First-principles data

DFT-PBEsol gives an SnS-type monolayer of Si2SSe (Si and S above, Si and Se below) (relaxed from a polar start) (remark: not checked against measurements; another form is lower than the polar one) a valence band edge Ev relative to the vacuum above the top surface of -4.526 eV and an EC − E_vac,top of -4.007 eV. rev-vdW-DF2 with spin-orbit coupling predicts that a bilayer of GaSe-type GaInSe2 (Se-In-Ga-Se from the bottom) on GaSe-type GaInSe2 (Se-Ga-In-Se from the bottom) in AbbA CbbC stacking (sites lettered from the bottom, anions in capitals) (remark: not checked against measurements) has a highest valence-band energy minus the top-side vacuum energy, at 0.19 of the way from the Γ point to the K point of -5.636 eV, a VBM weight on layer 1 from the bottom of 50 %, a VBM weight on layer 2 from the bottom of 50 %, a zone-center conduction-band minimum (CBM) measured from the upper-surface vacuum level of -4.715 eV, a proportion of the conduction-band-edge state localised in layer 1 from the bottom of 50 % and a proportion of the conduction-band-edge state localised in layer 2 from the bottom of 50 %. rev-vdW-DF2 with spin-orbit coupling gives a parallel bilayer of CdI2-type ZnBr2 on PtSe2 in AbC AbC stacking (sites lettered from the bottom, anions in capitals, strained to a common lattice) (remark: not checked against measurements) a valence band maximum at the Γ point with respect to the top-surface vacuum level of -5.476 eV, a VBM weight on layer 1 from the bottom of 100 %, a VBM weight on layer 2 from the bottom of 0.00 %, an E_CBM − E_vac(top) at 0.44 of the way from Γ to M of -4.321 eV, a proportion of the conduction-band-edge state localised in layer 1 from the bottom of 97 % and a proportion of the conduction-band-edge state localised in layer 2 from the bottom of 3 %. r²SCAN+rVV10 gives an AgSbP2S6 monolayer isostructural with monolayer CuInP2S6 (optimized from a polar starting geometry) (remark: not checked against measurements; it has no polar well) a VB maximum at 0.47 of the Γ-to-M segment (upper vacuum level set to zero) of -6.046 eV and an energy of the conduction band bottom at K with the top-side vacuum level set to zero of -4.128 eV. HSE06 on r²SCAN+rVV10 geometries predicts that a 6-layer WS2 slab in AbA CaC AbA BcB AbA BcB registry (stacking sequence read from the bottom up, capital letters denote anions) (remark: not checked against measurements) has a valence band maximum at the Γ point with respect to the top-surface vacuum level of -5.540 eV, a VBM weight on layer 1 from the bottom of 2 %, a VBM weight on layer 2 from the bottom of 9 %, a VBM weight on layer 3 from the bottom of 26 %, a VBM weight on layer 4 from the bottom of 37 % and a VBM weight on layer 5 from the bottom of 22 %. r²SCAN+rVV10 predicts that an α-In2Se3-type monolayer of Ga2SSe2 (S-Ga-Se-Ga-Se from the bottom) (top-tetrahedral reversed form strained to the lattice of the bottom-tetrahedral polar form) (remark: not checked against measurements) has a VB maximum at 0.22 of the Γ-to-M segment (upper vacuum level set to zero) of -5.074 eV and a CBM energy at the M point referenced to the top-surface vacuum level of -3.435 eV. rev-vdW-DF2 with spin-orbit coupling predicts that the AbC AbC-stacked ZrSSe/SnSe2 heterobilayer with ZrSSe on top, ordered Se-Zr-S from the bottom (stacking notation starts at the bottom, capitals mark anions, common in-plane lattice imposed on the layers) (remark: not checked against measurements) has a valence band maximum at the Γ point with respect to the top-surface vacuum level of -5.830 eV, a VBM weight on layer 1 from the bottom of 91 %, a VBM weight on layer 2 from the bottom of 9 %, a CBM energy at the M point referenced to the top-surface vacuum level of -5.374 eV, a proportion of the conduction-band-edge state localised in layer 1 from the bottom of 38 % and a proportion of the conduction-band-edge state localised in layer 2 from the bottom of 62 %. rev-vdW-DF2 gives a parallel bilayer of GaSe in AbbA BccB stacking (under a vertical pressure of 2 GPa, sites lettered from the bottom, anions in capitals) (remark: not checked against measurements) a valence band edge Ev relative to the vacuum above the top surface of -5.547 eV and an EC − E_vac,top of -4.318 eV. r²SCAN+rVV10 gives a bilayer of H-MoSeTe (Te-Mo-Se from the bottom) on H-MoSeTe (Se-Mo-Te from the bottom) in AbA BcB stacking (stacking sequence read from the bottom up, capital letters denote anions) (remark: not checked against measurements) an absolute K-point VBM position (referenced to the vacuum above) of -5.753 eV, a VBM weight on layer 1 from the bottom of 1 %, a VBM weight on layer 2 from the bottom of 99 %, a conduction band edge Ec at 0.58 of the Γ–K distance from the zone center, relative to the vacuum level on the upper side of -4.423 eV, a proportion of the conduction-band-edge state localised in layer 1 from the bottom of 58 % and a proportion of the conduction-band-edge state localised in layer 2 from the bottom of 42 %. DFT-PBEsol predicts that α-In2Se3-type monolayer In2Se2Te (Se-In-Se-In-Te, bottom to top) (top-tetrahedral reversed form strained to the lattice of the bottom-tetrahedral polar form) (remark: not checked against measurements) has a valence band edge Ev relative to the vacuum above the top surface of -5.033 eV and an EC − E_vac,top of -3.690 eV. rev-vdW-DF2 with spin-orbit coupling gives a bilayer of GaSe-type Ga2SeTe (Se-Ga-Ga-Te from the bottom) in AbbA BccB stacking (stacking sequence read from the bottom up, capital letters denote anions) (remark: not checked against measurements) a valence band maximum at the Γ point with respect to the top-surface vacuum level of -4.726 eV, a VBM weight on layer 1 from the bottom of 100 %, a VBM weight on layer 2 from the bottom of 0.00 %, a zone-center conduction-band minimum (CBM) measured from the upper-surface vacuum level of -4.151 eV, a proportion of the conduction-band-edge state localised in layer 1 from the bottom of 24 % and a proportion of the conduction-band-edge state localised in layer 2 from the bottom of 76 %. r²SCAN+rVV10 predicts that a bilayer of α-In2Se3-type Al2Se3 (fourfold side down) in AbBcA CbBaC stacking (stacking sequence read from the bottom up, capital letters denote anions) (remark: not checked against measurements; rough, as the gap is nearly or fully closed) has a VB maximum at 0.24 of the Γ-to-M segment (upper vacuum level set to zero) of -6.853 eV, a VBM weight on layer 1 from the bottom of 0.00 %, a VBM weight on layer 2 from the bottom of 100 %, a CBM energy at the M point referenced to the top-surface vacuum level of -6.721 eV, a proportion of the conduction-band-edge state localised in layer 1 from the bottom of 100 % and a proportion of the conduction-band-edge state localised in layer 2 from the bottom of 0.00 %. optB86b-vdW gives the antiparallel AbC BaaB stacking of a GaSe-prototype AlSe layer on a PtSe2 layer (stacking notation starts at the bottom, capitals mark anions, common in-plane lattice imposed on the layers) (remark: not checked against measurements) a valence band edge Ev relative to the vacuum above the top surface of -5.484 eV and an EC − E_vac,top of -4.300 eV. optB86b-vdW predicts that an antiparallel bilayer of Sb2Te3 in AbCaB CbAcB stacking (stacking sequence read from the bottom up, capital letters denote anions) (remark: not checked against measurements) has a valence band edge Ev relative to the vacuum above the top surface of -4.837 eV and an EC − E_vac,top of -4.384 eV. r²SCAN+rVV10 gives GaSe-prototype InS (one layer) over a polar α-In2Se3-prototype Ga2Se3 monolayer (supercell of 1×1 on 1×1, strained polar layer, polarization toward the GaSe-type InS that contacts its fourfold-coordinated face) (remark: not checked against measurements) a VB maximum at 0.33 of the Γ-to-M segment (upper vacuum level set to zero) of -5.339 eV, a VBM weight on layer 1 from the bottom of 100 %, a VBM weight on layer 2 from the bottom of 0.00 %, a zone-center conduction-band minimum (CBM) measured from the upper-surface vacuum level of -4.434 eV, a proportion of the conduction-band-edge state localised in layer 1 from the bottom of 27 % and a proportion of the conduction-band-edge state localised in layer 2 from the bottom of 73 %. HSE06 on r²SCAN+rVV10 geometries gives a bilayer of H-WSeTe (Se-W-Te from the bottom) on H-WSeTe (Te-W-Se from the bottom) in AbA CbC stacking (stacking sequence read from the bottom up, capital letters denote anions) (remark: not checked against measurements) a valence band maximum at the Γ point with respect to the top-surface vacuum level of -4.461 eV, a VBM weight on layer 1 from the bottom of 50 %, a VBM weight on layer 2 from the bottom of 50 %, an energy of the conduction band bottom at K with the top-side vacuum level set to zero of -3.109 eV, a proportion of the conduction-band-edge state localised in layer 1 from the bottom of 50 % and a proportion of the conduction-band-edge state localised in layer 2 from the bottom of 50 %. DFT (LDA) predicts that a CuInP2Se6 monolayer isostructural with monolayer CuInP2S6 (ε_biaxial = +2%, optimized from a polar input structure, P along +z) (remark: not checked against measurements) has a valence band edge Ev relative to the vacuum above the top surface of -5.693 eV and an EC − E_vac,top of -4.794 eV. rev-vdW-DF2 predicts that a bilayer of GaSe-type GaInS2 (S-In-Ga-S from the bottom) on SnS2 in AbC AccA stacking (stacking notation starts at the bottom, capitals mark anions, common in-plane lattice imposed on the layers) (remark: not checked against measurements) has a valence band edge Ev relative to the vacuum above the top surface of -6.254 eV and an EC − E_vac,top of -5.091 eV. HSE06 on r²SCAN+rVV10 geometries predicts that a 4-layer stack of MoSi2N4 in AbBcBbA BcCaCcB CaAbAaC BcCaCcB stacking (stacking sequence read from the bottom up, capital letters denote anions) (remark: not checked against measurements) has a valence band maximum at the Γ point with respect to the top-surface vacuum level of -5.734 eV, a VBM weight on layer 1 from the bottom of 89 %, a VBM weight on layer 2 from the bottom of 10 %, a VBM weight on layer 3 from the bottom of 0.00 %, a VBM weight on layer 4 from the bottom of 0.00 % and an energy of the conduction band bottom at K with the top-side vacuum level set to zero of -3.620 eV. optB86b-vdW predicts that a bilayer of GaSe-type GaInS2 (S-Ga-In-S from the bottom) on ZrS2 in AbC AbbA stacking (sites lettered from the bottom, anions in capitals, strained to a common lattice) (remark: not checked against measurements) has a valence band edge Ev relative to the vacuum above the top surface of -6.661 eV and an EC − E_vac,top of -5.792 eV. optB86b-vdW gives an AbA/BcB/CaC/AbA/CaC/BcB-stacked 6-layer MoS2 (stacking sequence read from the bottom up, capital letters denote anions) (remark: not checked against measurements) a valence band edge Ev relative to the vacuum above the top surface of -5.413 eV and an EC − E_vac,top of -4.485 eV. rev-vdW-DF2 gives two-layer CdCl2 in parallel orientation (bottom layer AbC, top layer BcA) (stacking sequence read from the bottom up, capital letters denote anions) (remark: not checked against measurements) a valence band edge Ev relative to the vacuum above the top surface of -8.104 eV and an EC − E_vac,top of -4.473 eV. DFT (r2SCAN) gives α-In2Se3-like monolayer Al2Te3 (relaxed from a polar starting structure with the fourfold-coordinated metal at the bottom and the sixfold-coordinated one on top) (remark: not checked against measurements) a valence band edge Ev relative to the vacuum above the top surface of -5.870 eV and an EC − E_vac,top of -4.651 eV. HSE06 on r²SCAN+rVV10 geometries predicts that the AbbA BccB stacking configuration of a parallel GaS bilayer (2 GPa pressure applied perpendicular to the layers, first letter is the lowest site, anion sites in capitals) (remark: not checked against measurements) has a highest valence-band energy minus the top-side vacuum energy, at 0.13 of the way from the Γ point to the K point of -6.351 eV, a VBM weight on layer 1 from the bottom of 50 %, a VBM weight on layer 2 from the bottom of 50 %, a CBM energy at the M point referenced to the top-surface vacuum level of -3.669 eV, a proportion of the conduction-band-edge state localised in layer 1 from the bottom of 48 % and a proportion of the conduction-band-edge state localised in layer 2 from the bottom of 52 %.